Q: What does RPBE//rev-vdW-DF2 give for the reaction (CH3)2NNH2* → N(CH3)2* + NH2* on Ru(0001) precovered with 1.3 PhEt per nm² (1.59 nm² cell, PhEt: ethylbenzene)?
A: The reaction barrier measured from the adsorbed reactant is 0.51 eV.

Task: estimate the optB88-vdW//rev-vdW-DF2 result for H loss from cyclo[C(CH2)CHCHCHCH]* to the surface, giving cyclo[C(CH)CHCHCHCH]* + H*, on Rh(100) (remark: the same calculation in rev-vdW-DF2 missed its lab check).
Answer: reaction barrier measured from the adsorbed reactant 0.95 eV and TS energy vs. gas-phase reactant -2.95 eV

Task: estimate the optB88-vdW//rev-vdW-DF2 result for the dissociation of adsorbed CH3OH to adsorbed CH3O and H on Ir(211) with 1.6 preadsorbed acetylacetonate ligands per nm² (1.82 nm² cell, acac: acetylacetonate) (remark: the same calculation in rev-vdW-DF2 missed its lab check on clean surfaces' barriers; the layer has a lower arrangement that the search missed; the barrier may be too high, as the path starts above the reactants' lowest state; the search may have missed a lower arrangement of the layer).
Answer: reaction barrier measured from the adsorbed reactant 0.90 eV and Ea,rev (from separately adsorbed products) 1.38 eV

Task: estimate the optB88-vdW//rev-vdW-DF2 result for the reaction MoH2Cp2* → MoH2(cyclo[CCHCHCHCH])(Cp)* + H* on Mo(321) precovered with 10.8 H per nm² (1.67 nm² cell) (remark: the same calculation in rev-vdW-DF2 missed its lab check on clean surfaces' barriers; an adsorbate's ring lies on the surface, and has nearly left its metal).
Answer: reaction barrier measured from the adsorbed reactant 0.45 eV

Task: estimate the optB88-vdW//rev-vdW-DF2 result for the surface reaction cyclo[C(CH2CH3)(SiH)CHCHCHCH](ads) → EtCp(ads) + SiH(ads) on CoSi2(110) with mixed Co/Si termination (remark: the same calculation in rev-vdW-DF2 missed its lab check).
Answer: reaction barrier measured from the adsorbed reactant 0.74 eV